Calculated properties

Compound & Case & Functional & Remark & Thermodynamic threshold energy at 0 K [eV] \\
\hline
gas-phase dissociative electron attachment e⁻ + HiPr-fmd → iPr-fmd⁻ + H & parent molecule: N,N'-diisopropylformamidine & PBE0-D3(BJ)//ωB97X-D3(BJ) & not checked against measurements & 2.09 \\
CN⁺ formation from gas-phase HCN (e⁻ + HCN → CN⁺ + H + 2e⁻) & parent molecule: hydrogen cyanide & PBE0-D3(BJ)//ωB97X-D3(BJ) & - & 19.32 \\
gas-phase dissociative ionization e⁻ + MoO2EtCl → Mo(O)EtCl⁺ + O + 2 e⁻ & - & ωB97M-V//ωB97X-D3(BJ) & not checked against measurements & 13.78 \\
gas-phase dissociative electron attachment e⁻ + V(O)Me → VO + CH3⁻ & - & B2GP-PLYP-D3(BJ)//ωB97X-D3(BJ) & not checked against measurements & 2.29 \\
electron-attachment-induced fragmentation of vapor-phase CH$_2$ClI into CHClI⁻ and neutral H & - & PBE0-D3(BJ)//ωB97X-D3(BJ) & not checked against measurements & 2.39 \\
the gas-phase dissociative electron attachment e⁻ + SeO2(OH)2 → SeO2(OH)⁻ + OH & - & CCSD(T)//ωB97X-D3(BJ) & not checked against measurements & -1.02 \\
gas-phase ion-pair formation e⁻ + Ti(OMe)3 → Ti(OMe)2⁺ + OCH3⁻ + e⁻ & - & CCSD(T)//ωB97X-D3(BJ) & not checked against measurements & 9.66 \\
gas-phase dissociative electron attachment e⁻ + ZrCpH2 → ZrCpH⁻ + H & - & ωB97M-V//ωB97X-D3(BJ) & not checked against measurements; a ground state's spin is unsure & 2.59 \\
the gas-phase dissociative ionization e⁻ + BMe(OH)2 → BMe(OH)⁺ + OH + 2 e⁻ & - & ωB97M-V//ωB97X-D3(BJ) & not checked against measurements & 12.38 \\
MoO$_2$(OH)⁺ formation from gas-phase MoO$_2$Cl(OH) (e⁻ + MoO$_2$Cl(OH) → MoO$_2$(OH)⁺ + Cl + 2e⁻) & - & PBE0-D3(BJ)//ωB97X-D3(BJ) & not checked against measurements & 13.26 \\
gas-phase dissociative ionization e⁻ + MeNHNH2 → N2H3 + CH3⁺ + 2 e⁻ & parent molecule: methylhydrazine & B2GP-PLYP-D3(BJ)//ωB97X-D3(BJ) & this method's mean absolute error is over its lab check's limit & 12.43 \\
gas-phase dissociative electron attachment e⁻ + CH2C≡CH → CHCCH⁻ + H & parent molecule: propargyl radical & PBE0-D3(BJ)//ωB97X-D3(BJ) & not checked against measurements & 2.97 \\
gas-phase dissociative ionization e⁻ + SiMe(NEt2) → SiMe + NEt2⁺ (rearranged) + 2 e⁻ & - & CCSD(T)//ωB97X-D3(BJ) & not checked against measurements & 9.16 \\
gas-phase negative ion formation via e⁻ + TiCl$_2$Br$_2$ → TiClBr$_2$ + Cl⁻ & - & CCSD(T)//ωB97X-D3(BJ) & not checked against measurements; some of this molecule's thresholds have a large triples correction & 0.47 \\
the gas-phase dissociative electron attachment e⁻ + ZrF(NMe2) → Zr(NMe2) + F⁻ & - & CCSD(T)//ωB97X-D3(BJ) & not checked against measurements; a ground state's spin is unsure & 3.20 \\
gas-phase dissociative ionization e⁻ + Ni(C2Me2)(CO)3 → Ni(C2Me2)(CO)2 + CO⁺ + 2 e⁻ & C2Me2: 2-butyne & PBE0-D3(BJ)//ωB97X-D3(BJ) & not checked against measurements & 14.41 \\
gas-phase dissociative ionization e⁻ + Hf(NMe2)(OH) → Hf(NMe2) + OH⁺ + 2 e⁻ & - & B2GP-PLYP-D3(BJ)//ωB97X-D3(BJ) & not checked against measurements & 18.61 \\
gas-phase DEA pathway from WO$_2$(NH$_2$)$_2$ to the fragment anion NH$_2$⁻ and its neutral counterpart WO$_2$(NH$_2$) & - & CCSD(T)//ωB97X-D3(BJ) & not checked against measurements & 3.55 \\
gas-phase dissociative ionization e⁻ + 1-C4H8 → CH3CH2CHCH⁺ (rearranged) + H + 2 e⁻ & parent molecule: 1-butene & CCSD(T)//ωB97X-D3(BJ) & - & 11.96 \\
electron-attachment-induced fragmentation of vapor-phase InClI$_2$ into InI$_2$⁻ and neutral Cl & - & B2GP-PLYP-D3(BJ)//ωB97X-D3(BJ) & not checked against measurements & 0.26 \\
gas-phase DEA pathway from Ti(SH)$_4$ to the fragment anion SH⁻ and its neutral counterpart Ti(SH)$_3$ & - & B2GP-PLYP-D3(BJ)//ωB97X-D3(BJ) & not checked against measurements & 1.18 \\
the gas-phase dissociative electron attachment e⁻ + InMe3(OH2) → InMe2(OH2) + CH3⁻ & - & ωB97M-V//ωB97X-D3(BJ) & not checked against measurements & 2.78 \\
LaF⁺ formation from gas-phase LaOF (e⁻ + LaOF → LaF⁺ + O + 2e⁻) & - & ωB97M-V//ωB97X-D3(BJ) & not checked against measurements & 12.77 \\
gas-phase negative ion formation via e⁻ + TiCl$_3$Br → TiCl$_2$Br + Cl⁻ & - & B2GP-PLYP-D3(BJ)//ωB97X-D3(BJ) & not checked against measurements & 0.54 \\